Simulation summary

Sc2Rh4ZnIn (C2/m) was studied in LDA, where its density of states within about 0.4 eV of the Fermi level equals 0.371 states/eV per atom.
Within BEEF-vdW, an Ag_{Pt} center in MgIrPtZn (F-43m) (substitution level 1/8) is found to have a density of states within about 0.4 eV of the Fermi level of 0.300 states/eV per atom.
Within SCAN+rVV10, a V_{In}[0] center (6-fold site) in a sheet of In3Se4 (cell size N_atoms = 28) is found to have a density of states within about 0.4 eV of the Fermi level of 0.077 states/eV per atom.
Cd substituting for Pd (site 4 of 4) in Sc3Pd7 (P-1) (1 in 21) was studied in HISS, where its density of states within about 0.4 eV of the Fermi level equals 0.233 states/eV per atom.
A neutral Sr vacancy in Sr2Cu3Se2O2 (I4/mmm) (36-atom cell) was studied in GGA-PBEsol (remark: doubtful: a missing or small moment may come from starting with too little spin, or none), where its density of states within about 0.4 eV of the Fermi level equals 0.406 states/eV per atom.
Sc3AlN2 (P63/mmc) was studied in OFR2, where its density of states within about 0.4 eV of the Fermi level equals 0.347 states/eV per atom.
Ba4As (Pm-3m) was studied in SCAN+rVV10, where its density of states within about 0.4 eV of the Fermi level equals 1.044 states/eV per atom.
Within OFR2, Ba2Pt4GeSb3 (P-4m2) is found to have a density of states within about 0.4 eV of the Fermi level of 0.503 states/eV per atom.